Simulation summary

- B2CaIr2 (111) surface in Fddd, terminated by Ca over B: r²SCAN outward displacement of the outermost Ca atoms relative to the slab centre -0.04 angstrom
- MgV4O10·4H2O (010) surface in P-1, terminated by O over O and H: r2SCAN+U height of occupied surface states above the valence-band maximum (VBM) 0.36 eV, mean in-plane tensile surface stress 0.5 N/m
- MgP2O6 in C2/c, C on O's site, site 8f at 0.08 0.11 0.15: HSE (+2/+1) charge transition level above the VBM 1.52 eV, (+2/+1) charge transition level below the CBM 6.22 eV, (+1/0) charge transition level above the VBM 2.25 eV, donor ionization energy (+1/0) 5.49 eV, acceptor ionization energy (0/-1) 4.03 eV, (0/-1) charge transition level below the CBM 3.71 eV
- MgO3Zn2 in Imm2: r2SCAN with HSE06 band edges p-type pinning level above the valence band edge -0.03 eV, depth of the n-type pinning level below E_C -1.63 eV
- Sn5Te6 (01-12) surface in R-3m, terminated by half a layer of Sn over Sn, Te, Te, Te, Sn, Sn and Te: r2SCAN+rVV10 vacuum work function 4.51 eV
- molybdenum phosphide in P-6m2, dilute-limit As incorporation: r²SCAN (remark: it replaces P) solution enthalpy at the solid solubility limit 0.20 eV, volume change ΔV 3.5 Å³ per solute atom
- SrRuO3 in R-3c, dilute Ta solute: r²SCAN (remark: it replaces Ru) solution enthalpy at the solid solubility limit -0.02 eV, volume change ΔV 4.2 Å³ per solute atom
- Bi3AsTe3 in P21/m, (001) surface, ending in BiAsTe over Bi, from the bulk band edges: r2SCAN+rVV10 CBM depth below vacuum 4.54 eV